Simulation summary

compound; space group; theory; remark; elastic constant C11 [GPa]; elastic constant C12 [GPa]; elastic constant C13 [GPa]; elastic constant C33 [GPa]; elastic constant C44 [GPa]
CaIn4Sb2; R-3m; PBEsol; doubtful: the cell is unstable against strain in DFT; 42.35; 50.29; 27.07; 63.19; -23.65